Calculated properties

Task: estimate the MACE-MPA-0 (machine-learned potential) result for TaMo5N6 [C2/m] (+1% biaxial strain in the (001) plane).
Answer: atomic volume 10.3 Å³/atom

Q: What does TPSS give for PbNbO3 (lead niobium oxide) [Pm-3m]?
A: The atomic volume is 13.5 Å³/atom.

Q: What does SevenNet-0+D3(BJ) (machine-learned potential) give for Zn7S4Se3 [R3m] (R3m atomic arrangement with 14% mixed pairs)?
A: The atomic volume is 20.8 Å³/atom.

Task: estimate the RPBE result for Hg3SSeTe [P3m1].
Answer: atomic volume 32.8 Å³/atom